DFT results

## Zr3NiO (Cmcm), +1.5% biaxial strain in the (010) plane
DFT-r2SCAN results
remark: without LO-TO splitting
highest Γ-point phonon frequency: 411 cm⁻¹

## TaCo$_2$Ni intermetallic (P4/mmm)
MACE-MPA-0 (machine-learned potential) results
minimum optical phonon frequency ω$_{min}$ at the Γ point (imaginary modes negative): 142.2 cm⁻¹

## hafnium tungsten nitride (Hf$_2$WN$_3$) (I4/mmm)
HISS results
calculated bandgap energy: 0.0 eV

## TaCrSiC$_3$ (P3m1)
DFT-r2SCAN results
atomic volume: 12 Å3/atom